{"formula": "Nb5Ga2Sb", "sg": "I4/mcm", "case": "neutral C interstitial, 32-atom cell, from the pure elements", "xc": "DFT (r2SCAN)", "defect formation energy [eV]": 0.31}